{"formula": "Si7C3Ge4", "sg": "R3m, no. 160", "case": "-3% (0001) biaxial strain", "xc": "LDA", "DOS near E_F (about ±0.4 eV) [states/eV per atom]": 0.188}
{"formula": "MoSeO4", "sg": "P2/m, no. 10", "case": "under an applied pressure of 2.5 GPa", "xc": "LDA", "DOS near E_F (about ±0.4 eV) [states/eV per atom]": 0.453, "largest atomic spin magnetic moment [μB]": 0.916}
{"formula": "Ag3CuAl8", "sg": "C222, no. 21", "xc": "PBE+D3(BJ)", "remark": "doubtful", "DOS near E_F (about ±0.4 eV) [states/eV per atom]": 0.314}
{"formula": "L12 Fe3Ga", "sg": "Pm-3m", "case": "spins ferromagnetic", "xc": "PW91", "DOS near E_F (about ±0.4 eV) [states/eV per atom]": 0.687, "spin polarization near the Fermi level [%]": -23.34, "largest atomic spin magnetic moment [μB]": 2.302, "measured": "Fe3Ga (Fm-3m): ordered moment = 1.5 μB (for Fe, 298 K, site A)"}
{"formula": "HfNb3O8", "sg": "Pmmm, no. 47", "case": "+0.8% (001) biaxial strain", "xc": "PBEsol", "DOS near E_F (about ±0.4 eV) [states/eV per atom]": 0.468, "energy difference ΔE with respect to the unstrained lattice [meV per atom]": 2.407, "⟨σ_∥⟩ (tension positive) [GPa]": 4.232}
{"formula": "Ta2CS", "sg": "Amm2, no. 38", "case": "(001) in-plane biaxial strain of +2.4%, no out-of-plane cell relaxation", "xc": "PBEsol", "remark": "doubtful: the average over energy may be far from the value at the Fermi level itself, and can even change the other way", "DOS near E_F (about ±0.4 eV) [states/eV per atom]": 0.341}
{"formula": "Na9Sn4", "sg": "Cmcm", "case": "+3% shear strain between [010] and [001]", "xc": "vdW-DF", "DOS near E_F (about ±0.4 eV) [states/eV per atom]": 0.285}
{"formula": "AlB2P3", "sg": "Cmc2_1, no. 36", "case": "under an applied pressure of 16 GPa", "xc": "LDA", "DOS near E_F (about ±0.4 eV) [states/eV per atom]": 0.064}
{"formula": "WTaAl2", "sg": "P3m1, no. 156", "xc": "r2SCAN", "DOS near E_F (about ±0.4 eV) [states/eV per atom]": 0.640}
{"formula": "Hf2TiN3", "sg": "C2/m, no. 12", "case": "-3% uniaxial strain parallel to [001]", "xc": "LAK", "DOS near E_F (about ±0.4 eV) [states/eV per atom]": 0.322, "energy difference ΔE with respect to the unstrained lattice [meV per atom]": 13.38, "uniaxial tensile stress (negative in compression) [GPa]": -12.90}
{"formula": "HfTiSe4", "sg": "Pmmn, no. 59", "case": "under an applied pressure of 5 GPa", "xc": "r2SCAN", "DOS near E_F (about ±0.4 eV) [states/eV per atom]": 0.171}
{"formula": "Mg5HgO6", "sg": "Cmmm, no. 65", "case": "under an applied pressure of 5 GPa", "xc": "r2SCAN+rVV10", "DOS near E_F (about ±0.4 eV) [states/eV per atom]": 0.015}
{"formula": "Pt2Ni6GeSi7", "sg": "Pm, no. 6", "case": "-1% (001) biaxial strain", "xc": "LDA", "DOS near E_F (about ±0.4 eV) [states/eV per atom]": 0.315}
{"formula": "FeGa13", "sg": "C2/m, no. 12", "xc": "PBEsol", "DOS near E_F (about ±0.4 eV) [states/eV per atom]": 0.416}
{"formula": "Pd8Ge3Si", "sg": "Pmm2, no. 25", "xc": "LDA", "DOS near E_F (about ±0.4 eV) [states/eV per atom]": 0.459}
{"formula": "Hf6CoNi3Si6", "sg": "Cm, no. 8", "case": "-0.75% (001) biaxial strain", "xc": "PW91", "DOS near E_F (about ±0.4 eV) [states/eV per atom]": 0.534}
{"formula": "TaW3Si8", "sg": "I4/mmm, no. 139", "case": "+3% uniaxial strain parallel to [001]", "xc": "PBE", "DOS near E_F (about ±0.4 eV) [states/eV per atom]": 0.244, "energy difference ΔE with respect to the unstrained lattice [meV per atom]": 16.09, "uniaxial tensile stress (negative in compression) [GPa]": 12.04}
{"formula": "Mg3Hg3S5Se", "sg": "P3m1, no. 156", "case": "in the unit cell of Mg3Pb3S5Se", "xc": "PBE", "DOS near E_F (about ±0.4 eV) [states/eV per atom]": 0.152}
{"formula": "RhCo3Ni4Al8", "sg": "P4/mmm, no. 123", "case": "under +0.75% shear between [110] and [001]", "xc": "PBEsol", "DOS near E_F (about ±0.4 eV) [states/eV per atom]": 0.505}
{"formula": "Sc3P2", "sg": "P4/m, no. 83", "case": "-1.5% (001) biaxial strain", "xc": "PBEsol", "DOS near E_F (about ±0.4 eV) [states/eV per atom]": 0.833}
{"formula": "Ti2SnMoS8", "sg": "C2/m", "case": "+5.4% shear strain between [010] and [100]", "xc": "r2SCAN", "DOS near E_F (about ±0.4 eV) [states/eV per atom]": 0.380}
{"formula": "AlBN2", "sg": "P3m1", "case": "at 4.5 GPa", "xc": "PBE+D3(BJ)", "remark": "doubtful", "DOS near E_F (about ±0.4 eV) [states/eV per atom]": 0.258}
{"formula": "Zn3Cu5O8", "sg": "P4mm, no. 99", "xc": "r2SCAN+rVV10", "remark": "doubtful", "DOS near E_F (about ±0.4 eV) [states/eV per atom]": 0.329, "spin polarization near the Fermi level [%]": -12.87}
{"formula": "TaNb2MoCo8", "sg": "R3m, no. 160", "case": "-1% (0001) biaxial strain", "xc": "PBEsol", "DOS near E_F (about ±0.4 eV) [states/eV per atom]": 1.467, "spin polarization near the Fermi level [%]": -1.78, "largest atomic spin magnetic moment [μB]": 0.097, "energy difference ΔE with respect to the unstrained lattice [meV per atom]": 4.387, "⟨σ_∥⟩ (tension positive) [GPa]": -5.507}
{"formula": "Ti4Co3Ni5Sn4", "sg": "P-43m, no. 215", "case": "in the unit cell of V4Co3Ni5Sn4", "xc": "r2SCAN", "remark": "doubtful: the average over energy may be far from the value at the Fermi level itself, and can even change the other way", "DOS near E_F (about ±0.4 eV) [states/eV per atom]": 0.807}
{"formula": "Ti3Mo3C2O4", "sg": "P-3m1, no. 164", "case": "in the unit cell of Ti3Mo3C2N4", "xc": "PBEsol", "remark": "doubtful: the average over energy may be far from the value at the Fermi level itself, and can even change the other way", "DOS near E_F (about ±0.4 eV) [states/eV per atom]": 0.484}
{"formula": "cubic palladium disulfide", "xc": "PW91", "DOS near E_F (about ±0.4 eV) [states/eV per atom]": 0.571}
{"formula": "W6AlSiC4", "sg": "P-6m2", "xc": "r2SCAN", "DOS near E_F (about ±0.4 eV) [states/eV per atom]": 0.586}
{"formula": "Ta2Al3C4", "sg": "P6_3/mmc, no. 194", "case": "under an applied pressure of 7.5 GPa", "xc": "r2SCAN", "DOS near E_F (about ±0.4 eV) [states/eV per atom]": 0.126}
{"formula": "V3PdCd8", "sg": "P4/mmm", "xc": "PBEsol", "remark": "not the ground state", "DOS near E_F (about ±0.4 eV) [states/eV per atom]": 0.845, "spin polarization near the Fermi level [%]": 26.45, "largest atomic spin magnetic moment [μB]": 2.418}
{"formula": "WMo2ReS8", "sg": "Pmm2", "case": "+0.75% uniaxial strain along [001]", "xc": "optB88-vdW", "DOS near E_F (about ±0.4 eV) [states/eV per atom]": 0.245, "energy difference ΔE with respect to the unstrained lattice [meV per atom]": 0.549, "uniaxial tensile stress (negative in compression) [GPa]": 1.256}
{"formula": "TaP4", "sg": "P4/mmm, no. 123", "xc": "rev-vdW-DF2", "remark": "doubtful", "DOS near E_F (about ±0.4 eV) [states/eV per atom]": 0.355}